Computed values

Nb diffusion along the (11-22)[1-100] symmetric tilt grain boundary in hcp Ru was studied in r2SCAN meta-GGA (remark: this method missed its lab check), where its [1-100] diffusion activation energy, migration plus any defect formation equals 4.21 eV, its [11-2-3] diffusion activation energy, migration plus any defect formation equals 3.67 eV, its change in diffusion activation energy from bulk to boundary (direction of lowest activation energy) equals -1.39 eV and its difference between grain-boundary and bulk activation energies plus segregation energy (lowest-barrier direction) equals -1.74 eV.

Within RPBE, As diffusion in bulk Rh (remark: the same calculation in r2SCAN missed its lab check) is found to have an activation energy for diffusion (including any defect formation energy) of 2.55 eV.

Within DFT (PBEsol), Ta diffusion along the Σ9 (114)[1-10] symmetric tilt grain boundary in bcc Mo (remark: the same calculation in r2SCAN missed its lab check; may depend on the cell's width) is found to have a [1-10] diffusion activation energy, migration plus any defect formation of 3.29 eV, a change in diffusion activation energy from bulk to boundary (direction of lowest activation energy) of -1.01 eV and a difference between grain-boundary and bulk activation energies plus segregation energy (lowest-barrier direction) of -1.42 eV.

P interfacial diffusion along the coincidence boundary between Rh(111) and 3C-SiC(111) terminated by Si (4:3 lattice match, 30° rotation, strains of 0.7% and 0.7% in SiC) was studied in r2SCAN meta-GGA (remark: this method missed its lab check; an idealized interface), where its [-101] diffusion activation energy, migration plus any defect formation equals 1.90 eV, its [1-21] diffusion activation energy, migration plus any defect formation equals 1.90 eV, its change in diffusion activation energy from bulk to boundary (direction of lowest activation energy) equals -0.17 eV and its difference between grain-boundary and bulk activation energies plus segregation energy (lowest-barrier direction) equals -0.85 eV.

Sb migration in bulk fcc Ir was studied in r2SCAN meta-GGA (remark: this method missed its lab check), where its activation energy for diffusion (including any defect formation energy) equals 3.76 eV.

Within RPBE, Mg diffusion along the Σ17 (410)[001] symmetric tilt grain boundary in fcc Cu (remark: the same calculation in r2SCAN missed its lab check; may depend on the cell's width) is found to have a [001] diffusion activation energy, migration plus any defect formation of 1.27 eV, a change in diffusion activation energy from bulk to boundary (direction of lowest activation energy) of -0.28 eV and a difference between grain-boundary and bulk activation energies plus segregation energy (lowest-barrier direction) of -1.12 eV.

F diffusion along the Σ3 (110) twist grain boundary in bcc W was studied in DFT (PBEsol) (remark: the same calculation in r2SCAN missed its lab check), where its [1-12] diffusion activation energy, migration plus any defect formation equals 1.10 eV, its [1-1-1] diffusion activation energy, migration plus any defect formation equals 1.14 eV, its change in diffusion activation energy from bulk to boundary (direction of lowest activation energy) equals 0.06 eV and its difference between grain-boundary and bulk activation energies plus segregation energy (lowest-barrier direction) equals -0.91 eV.

Co diffusion along the coincidence interface of Ru(0001) with Ti-terminated TiN(111) (16:13 lattice match, 13.9° rotation, strains of 0.3% and 0.3% in TiN) was studied in r2SCAN meta-GGA (remark: this method missed its lab check; an idealized interface), where its [2-1-10] diffusion activation energy, migration plus any defect formation equals 4.13 eV, its [01-10] diffusion activation energy, migration plus any defect formation equals 4.13 eV, its change in diffusion activation energy from bulk to boundary (direction of lowest activation energy) equals -0.67 eV and its difference between grain-boundary and bulk activation energies plus segregation energy (lowest-barrier direction) equals -1.12 eV.

Pt interfacial diffusion along the coincidence boundary between Cu(111) and 3C-SiC(111) terminated by Si (13:9 lattice match, 13.9° rotation, strains of -1.4% and -1.4% in SiC) was studied in RPBE (remark: the same calculation in r2SCAN missed its lab check; an idealized interface), where its [-101] diffusion activation energy, migration plus any defect formation equals 1.91 eV, its [1-21] diffusion activation energy, migration plus any defect formation equals 1.91 eV, its change in diffusion activation energy from bulk to boundary (direction of lowest activation energy) equals -0.14 eV and its difference between grain-boundary and bulk activation energies plus segregation energy (lowest-barrier direction) equals -0.62 eV.

Within RPBE, F diffusion along the coincidence interface of Mo(110) with Si-terminated 3C-SiC(111) (6:5 lattice match, 19.5° rotation, strains of 2.3% and 0.2% in SiC) (remark: the same calculation in r2SCAN missed its lab check; an idealized interface) is found to have a [-111] diffusion activation energy, migration plus any defect formation of 1.33 eV, a [1-12] diffusion activation energy, migration plus any defect formation of 1.61 eV, a change in diffusion activation energy from bulk to boundary (direction of lowest activation energy) of 0.62 eV and a difference between grain-boundary and bulk activation energies plus segregation energy (lowest-barrier direction) of -1.84 eV.